Simulation summary

## amorphous Ga-Zn oxide (Ga:Zn = 1:1), O atom (neighbours Zn at 1.88 Å (which has 4 O), Zn at 1.88 Å (3 O), Zn at 1.88 Å (4 O); 3.33 Å from the defect) at an O vacancy (charge +1; the missing O was bonded to 1 Ga and 3 Zn; nearest metals Zn at 1.6 Å, Zn at 1.7 Å, Zn at 2.4 Å, Ga at 3.1 Å and Ga at 3.3 Å)
HSE06 on r²SCAN geometries results
remark: a learned potential made the glass; this form is never the stable one in HSE06
net s spin on the atom (in its PAW sphere): 0.005 electrons
net p spin on the atom (in its PAW sphere): 0.043 electrons